DFT results

Q: What does PBE+D3(BJ) give for the (0001) surface of β-Si3N4 (P63/m) (5.9 Å film)?
A: The electron affinity is 3.84 eV.
In experiments on Si3N4 (amorphous), the electron affinity is 2.1 eV.

Q: What does HSE give for monoclinic Na4BaSrCd2Sb4 (Pm, No. 6) (remark: doubtful: it includes the strain energy of another functional's geometry)?
A: The mixing energy relative to Na2SrCdSb2 and Na2BaCdSb2 in the Pmc21 structure is 1.371 meV atom⁻¹.

Q: What does r²SCAN give for a (100) slab of tetragonal LaIrGe3 (I4mm, No. 107) (d_slab = 6.7 Å) (remark: doubtful)?
A: The density of states N(E) averaged over approximately EF ± 0.2 eV is 0.312 states/eV per atom.

Task: estimate the LDA result for substitutional C on the Ge site (C_{Ge}) in orthorhombic Ge2Si5 (Imma, No. 74) (25% C substitution).
Answer: computed highest occupied to lowest unoccupied eigenvalue gap 0.000 eV

Q: What does GGA-PBEsol give for a (100) slab of tetragonal TaNbN (P4/nmm, No. 129) (d_slab = 4.7 Å) (remark: doubtful: it includes the strain energy of another functional's geometry)?
A: The γ_surf is 2.71 J/m2.

Q: What does PW91 give for the (010) surface of W3Ge2Si4 (C2/m) (9.2 Å film)?
A: The density of states N(E) averaged over approximately EF ± 0.2 eV is 0.564 states/eV per atom.

Task: estimate the PBE+D3(BJ) result for monoclinic ordered Sn0.5Ge0.5O2 (P21/c, No. 14) (remark: doubtful: it includes the strain energy of another functional's geometry).
Answer: formation energy -1.59 eV atom⁻¹

Q: What does r2SCAN+D3(BJ) give for a neutral Sn-on-S antisite (Sn_{S}) (next to 2 Ge and 1 Si) in monoclinic SnSiGe2S4Se4 (Pm, No. 6) (periodic cell with 24 atoms)?
A: The mean outward NN displacement Δr around the defect is 0.067 Å and the max. displacement of host atoms is 0.391 Å.

Q: What does rev-vdW-DF2 give for orthorhombic ZrTiNbN3 (Imm2, No. 44)?
A: The density of states N(E) averaged over approximately EF ± 0.2 eV is 0.392 states/eV per atom.

Q: What does MACE-MPA-0 (machine-learned potential) give for monoclinic MgInAl10 (C2/m, No. 12)?
A: The volume per atom is 17.7 Å3/atom.

Q: What does PET-MAD-S 1.6 (machine-learned potential) give for Hf2ZrN4 (Fd-3m)?
A: The bulk elastic modulus is 224 GPa.

Q: What does GGA-PBE give for substitutional Pb on the In site (Pb_{In}) in rhombohedral InGaAsBi (R3m, No. 160) (1-in-7 replacement) (remark: doubtful: it includes the strain energy of another functional's geometry)?
A: The substitution energy E_sub is 0.77 eV.

Q: What does r2SCAN+D3(BJ) give for a (0001) slab of hexagonal germania (d_slab = 9.5 Å)?
A: The E_vac − E_VBM is 8.67 eV.

Q: What does PW91 give for a neutral Hf vacancy (V_{Hf}) (site 3 of 3) in rhombohedral Hf5CN4 (R-3m, No. 166) (periodic cell with 30 atoms)?
A: The density of states N(E) averaged over approximately EF ± 0.4 eV is 0.232 states/eV per atom.

Q: What does GGA-PBE give for trigonal CsInI2 (P-3m1, No. 164)?
A: The a is 5.171 Å, the length of lattice vector c is 8.932 Å, the density ρ is 4.026 g/cm3, the mean distance to the closest neighbouring atom is 3.661 Å and the separation of the closest pair of atoms is 3.589 Å.

Task: estimate the MACE-MPA-0 (machine-learned potential) result for substitutional Zn on the Al site (Zn_{Al}) (site 1 of 2) in trigonal InAl5N6 (P31m, No. 157) (1-in-15 replacement).
Answer: substitution energy E_sub 3.20 eV